formula, space group, theory, absorption of a small sphere in water (400 to 700 nm) [μm²/μm³], absorption of a small sphere in water (700 to 1350 nm) [μm²/μm³]
Sc3CSbN, P-3m1, r2SCAN, 21, 5.6
Ta5Nb2W5, C2/m, r2SCAN, 12, 5.1